Calculations on W2Mo2SSe7 in P3m1 (+1.5% biaxial strain in the (0001) plane) with r2SCAN+rVV10 yield a harmonic mean of the directional hole effective masses of 1.003 mₑ, an elastic strain energy of 6.383 meV atom⁻¹ and a mean in-plane stress σ_∥ (positive = tensile) of 3.396 GPa.

With DFT (PBEsol), we obtain for Pb2Hf7O16 in No. 148 (sheared by +5.4% between the [1-100] and [0001] axes) (remark: doubtful) a harmonic mean of the directional hole effective masses of 1.030 mₑ.